Simulation summary

According to PBE+U, NiVOF<sub>5</sub> (#145) has a magnetization M of 0.1 Bohr magnetons per atom.
According to PBEsol, IrCo<sub>2</sub> (#164) (ε<sub>biax</sub> = +1.6% in the (0001) plane, all other strains zero) has an electronic density of states near the Fermi level (within about 0.2 eV) of 1.004 states/eV per atom, a spin polarization P close to the Fermi level of -21.45 %, a max. atomic spin moment m<sub>s</sub> of 1.681 Bohr magnetons, an energy difference ΔE with respect to the unstrained lattice of 12.43 meV atom⁻¹ and an average in-plane stress (tensile positive) of 10.14 GPa.